First-principles data

Compound; Space group; System; Theory; Remark; Result
amorphous In-Ga-Zn oxide (In:Ga:Zn = 2:1:1); -; "O atom (of a hydroxyl; neighbours Zn at 1.97 Å (which has 4 O), Zn at 2.02 Å (4 O), In at 2.24 Å (6 O); H at 1.006 Å; 1.01 Å from the defect) at interstitial H (charge +1; as a hydroxyl; nearest metals Zn at 2.2 Å, Ga at 2.4 Å, Zn at 2.4 Å, In at 2.6 Å and In at 2.8 Å), 1 eV broadening, energy scale calibrated to ZnO's measured peak"; r2SCAN with a full core hole; "not checked against measurements; a learned potential made the glass"; σ_peak of the O K-edge absorption (single peak) 1.62 Mb
amorphous InGaZnO_x (In/Ga/Zn molar ratio 5/1/3); -; O atom (of those within 4 Å) whose 1s level changes most at interstitial H (charge -1); r2SCAN ΔSCF; "not checked against measurements; a learned potential made the glass; some sites include a lasting rearrangement of the glass; most sites probably have a lower form"; O 1s binding energy shift scatter (1σ, 16 sites) 0.37 eV
amorphous InGaZnO_x (In/Ga/Zn molar ratio 3/1/2); -; "O atom (bonded to 2 In and 1 Ga; 2.76 Å from the defect) at interstitial H (charge -1; as H on metal; nearest metals Zn at 1.7 Å, Zn at 1.7 Å, In at 3.0 Å, In at 3.2 Å and Ga at 3.3 Å)"; DFT-r2SCAN; "not checked against measurements; a learned potential made the glass; the structure isn't a minimum in HSE06; usually not the lowest form at this charge; includes a lasting rearrangement of the glass; without the cell's charged background, about 0.2 eV higher per unit of positive charge; with the core hole its sign may differ"; "initial-state ΔBE(O 1s) vs. the O mean in the defect-free film -0.03 eV; initial-state ΔBE(O 1s) vs. the same atom without the defect -0.11 eV"
cubic yttrium sesquioxide; Ia-3; interstitial oxygen (O_{i}), charge +2, atom: Y with 7 O at 2.15 to 2.72 Å, 2.5 Å from the defect; HSE06 ΔSCF on r2SCAN geometries; such values missed their lab check, which had only other elements; "Y 3d BE shift referenced to the same crystallographic site in the pristine host 0.81 eV; Y 3d core-level binding energy shift relative to the average over Y sites in the perfect crystal 0.90 eV"